1. In4P3As in P3m1, neutral In interstitial, 32-atom cell, from the pure elements: AM05 (remark: doubtful: it includes the strain energy of another functional's geometry) formation energy E_f 2.22 eV
2. Mn3B2 in P4/mbm: hybrid DFT (HSE06) (remark: doubtful: it includes the strain energy of another functional's geometry) enthalpy of formation 0.30 eV atom⁻¹